Calculated properties

BaNiAuP [P4/nmm, tetragonal], (101) surface plane, 3.7 Å film / DFT-HSE06 / calculated bandgap energy: 0.71 eV
Hf<sub>3</sub>Zr<sub>2</sub>CN<sub>4</sub> [I4/mmm, tetragonal], (110) surface plane, 9.1 Å film / DFT-PBEsol / calculated bandgap energy: 0.00 eV
HfNb6Mo2, (001) film, about 9 Å thick (on the ordered crystal's own axes), with Ta for the outermost Nb / HSEsol+SOC / calculated bandgap energy: 0.00 eV
Sr<sub>2</sub>ScO<sub>3</sub>Cl [P4/nmm, tetragonal], (100) surface plane, 10.2 Å film / DFT-PBEsol / calculated bandgap energy: 2.85 eV
ScPd<sub>4</sub>ZnGa<sub>2</sub> [Immm, orthorhombic] / optB88-vdW / calculated bandgap energy: 0.00 eV
HfFeIr<sub>2</sub>CoNiGa<sub>2</sub> [I2<sub>1</sub>2<sub>1</sub>2<sub>1</sub>, orthorhombic] / PBEsol+DMFT / calculated bandgap energy: 0.00 eV
RuIrCuAl [P4mm], (110) surface, 10.1 Å film / r2SCAN+D3(BJ) / calculated bandgap energy: 0.00 eV
ScZrGe4 [Amm2], (010) surface, 3.8 Å film / DFT-r2SCAN / calculated bandgap energy: 0.00 eV
BaIrSbO<sub>6</sub> [P312, trigonal], (11-20) surface plane, 5.3 Å film / GAM / calculated bandgap energy: 0.84 eV
Ag<sub>2</sub>InSbSe<sub>4</sub> [Aem2, orthorhombic] / evGW0@r2SCAN / calculated bandgap energy: 1.93 eV
NiAgCu5 [I4mm], (100) surface, 3.9 Å film / DFT-HSE06 / calculated bandgap energy: 0.00 eV
TaIr4Al5 [P4/mmm], (101) surface, 8.7 Å film / r2SCAN+SOC / calculated bandgap energy: 0.00 eV
YCo<sub>4</sub>Sn<sub>6</sub> [I-42m, tetragonal], (100) surface plane, 9.9 Å film / DFT-HSE06 / calculated bandgap energy: 0.00 eV
Hf<sub>2</sub>Ir [I4/mmm, tetragonal] / DFT-HSE06 / calculated bandgap energy: 0.00 eV
RuPdSb [F-43m, cubic] / DFT-HSE06 / calculated bandgap energy: 0.00 eV
Nb<sub>2</sub>CuAl<sub>3</sub> [P6<sub>3</sub>/mmc, hexagonal], (10-10) surface plane, 13.3 Å film / HISS / calculated bandgap energy: 0.00 eV